Simulation summary

1. rhombohedral ordered In₀.₈Ga₀.₂N [R3̄m]: DFT (PBEsol) ΔH_f 0.14 eV atom⁻¹
2. tetragonal BiLi₂Mg₂Sb [P4mm]: hybrid DFT (HSE06) computed energy gap 0.95 eV
3. cubic Sc-Pt-Co-In compound ScPtCoIn [F4̄3m]: hybrid DFT (HSE06) (remark: without LO-TO splitting) top zone-centre optical mode 241 cm^-1
4. monoclinic ordered Sr₀.₂₅Ca₀.₇₅Sb₂ [Cm]: DFT (PBEsol) mass density 5.833 g/cm^3, mean NN distance 3.056 angstrom, a 9.311 angstrom, lattice parameter b 8.563 angstrom, unit cell dimension c 8.805 angstrom, conventional unit cell angle β 106.5 degrees